Simulation summary

When Sb₆MoO₁₂ (space group R3̄, #148) is calculated with PBEsol0 (remark: without LO-TO splitting), the highest optical phonon frequency at Γ is 883 cm⁻¹.
When FeNi₂Au (space group R3̄m, #166) (+1.5% equibiaxial strain in (0001)) is calculated with DFT-PBEsol, the average DOS within approximately ±0.2 eV of the Fermi level is 0.958 states/eV per atom, the Fermi-surface average of vF is 3.437 10⁵ m/s, the spin polarization near EF is -65.35 %, the highest spin moment of any atom is 2.750 μB, the energy relative to the unstrained structure is 4.741 meV atom⁻¹ and the average in-plane stress (tensile positive) is 3.871 GPa.
We ran DFT-PBEsol on V₅MoFe₄ (space group P4/mmm, #123) and found that its Voigt-Reuss-Hill Poisson ratio ν_VRH is 0.350, its speed of sound (longitudinal, polycrystalline) is 6.513 km/s, its S-wave velocity of the polycrystalline material is 3.125 km/s and its Debye characteristic temperature from elastic data is 457.3 K.
When NaNiTl₂F₆ (space group I4/mmm, #139) is calculated with DFT-PBEsol, the calculated E_gap is 0.2 eV.
We ran MS1 on WIr₂Co (space group I4/mmm, #139) (parallel spin configuration) and found that its magnetization M is 0.5 Bohr magnetons per atom.
When RaO (space group P6₃/mmc, #194) is calculated with DFT-HSE06, the calculated E_gap is 3.3 eV.
We ran DFT-PBEsol on Mn₆GaGe (space group P6̄m2, #187) and found that its heat of formation is 0.0 eV per atom.
We ran PBEsol+DMFT on Rh₅Co (space group P3̄m1, #164) (-0.5% equibiaxial strain in (0001)) and found that its max. long-lived d moment (PM state) is 0.923 μB, its maximum instantaneous local moment of a d shell is 1.733 μB and its quasiparticle mass enhancement factor m*/mb is 1.601.